Calculated properties

- tetragonal BaTc₂As₂ [I4/mmm]: r2SCAN meta-GGA density 7.30 g/cm³, energy above competing phases 81 meV/atom, cohesive energy 4.69 eV/atom, states at Fermi level 0.51 per eV per atom
- C54-TiSi₂, wavelength: 633, thickness: 10: PBEsol, from the optical spectrum plasma energy of the free electrons 5.14 eV [experiment: plasma energy 4.2 eV (optical)]